PBEsol+DMFT predicts that ZrNi2Zn3 intermetallic [No. 191] has a largest persistent d-electron local moment in the paramagnet of 0.065 Bohr magnetons, a largest instantaneous d-shell magnetic moment of 0.965 Bohr magnetons and a mass enhancement factor of 1.149.
PBEsol+DMFT predicts that MgTiAu4 intermetallic [No. 65] has a largest persistent d-electron local moment in the paramagnet of 0.155 Bohr magnetons, a largest instantaneous d-shell magnetic moment of 1.639 Bohr magnetons and a mass enhancement factor of 1.128.
PBEsol+DMFT gives NiCoO2 (nickel cobalt oxide) [No. 166] a largest persistent d-electron local moment in the paramagnet of 0.519 Bohr magnetons, a largest instantaneous d-shell magnetic moment of 1.088 Bohr magnetons and a mass enhancement factor of 2.833.
PBEsol+DMFT predicts that YNi2 intermetallic [No. 227] (in the CmNi2 lattice) has a largest persistent d-electron local moment in the paramagnet of 0.043 Bohr magnetons, a largest instantaneous d-shell magnetic moment of 1.020 Bohr magnetons and a mass enhancement factor of 1.231.
PBEsol+DMFT gives LiZrRhSn intermetallic [No. 216] (under biaxial strain of -1.5% in the (001) plane) a largest persistent d-electron local moment in the paramagnet of 0.000 Bohr magnetons and a largest instantaneous d-shell magnetic moment of 1.186 Bohr magnetons.
PBEsol+DMFT gives Sc2TiNbGe2 [P-4m2] a largest persistent d-electron local moment in the paramagnet of 0.149 Bohr magnetons, a largest instantaneous d-shell magnetic moment of 1.743 Bohr magnetons and a mass enhancement factor of 1.062.
PBEsol+DMFT gives Ti3Rh2CoAl3 intermetallic [No. 189] a largest persistent d-electron local moment in the paramagnet of 0.342 Bohr magnetons, a largest instantaneous d-shell magnetic moment of 1.589 Bohr magnetons and a mass enhancement factor of 1.461.
PBEsol+DMFT gives MnAlF5 (manganese aluminum fluoride) [No. 71] a largest persistent d-electron local moment in the paramagnet of 4.926 Bohr magnetons and a largest instantaneous d-shell magnetic moment of 4.933 Bohr magnetons.
PBEsol+DMFT predicts that rock-salt TiC has a largest persistent d-electron local moment in the paramagnet of 0.028 Bohr magnetons, a largest instantaneous d-shell magnetic moment of 1.484 Bohr magnetons and a mass enhancement factor of 1.036.
PBEsol+DMFT gives HfRh [Pmma] a largest persistent d-electron local moment in the paramagnet of 0.052 Bohr magnetons, a largest instantaneous d-shell magnetic moment of 1.231 Bohr magnetons and a mass enhancement factor of 1.049.
PBEsol+DMFT gives CoPtAl5 intermetallic [No. 8] a largest persistent d-electron local moment in the paramagnet of 0.129 Bohr magnetons, a largest instantaneous d-shell magnetic moment of 1.354 Bohr magnetons and a mass enhancement factor of 1.128.
PBEsol+DMFT predicts that BaMnN3 (barium manganese nitride) [No. 63] has a largest persistent d-electron local moment in the paramagnet of 0.330 Bohr magnetons, a largest instantaneous d-shell magnetic moment of 1.944 Bohr magnetons and a mass enhancement factor of 1.327.
PBEsol+DMFT predicts that ZrRu2Si2 (zirconium ruthenium silicide) [No. 139] has a largest persistent d-electron local moment in the paramagnet of 0.020 Bohr magnetons, a largest instantaneous d-shell magnetic moment of 1.417 Bohr magnetons and a mass enhancement factor of 1.069.
PBEsol+DMFT predicts that SrMn2P2 (strontium manganese phosphide) [No. 164] has a largest persistent d-electron local moment in the paramagnet of 1.962 Bohr magnetons and a largest instantaneous d-shell magnetic moment of 2.649 Bohr magnetons.
PBEsol+DMFT gives NiWO4 [P2/c] (+0.75% biaxial strain in the (010) plane) (remark: not the ground state) a largest persistent d-electron local moment in the paramagnet of 1.855 Bohr magnetons and a largest instantaneous d-shell magnetic moment of 1.899 Bohr magnetons.
PBEsol+DMFT predicts that BaCu3O4 (barium copper oxide) [No. 65] has a largest persistent d-electron local moment in the paramagnet of 0.457 Bohr magnetons, a largest instantaneous d-shell magnetic moment of 0.909 Bohr magnetons and a mass enhancement factor of 3.124.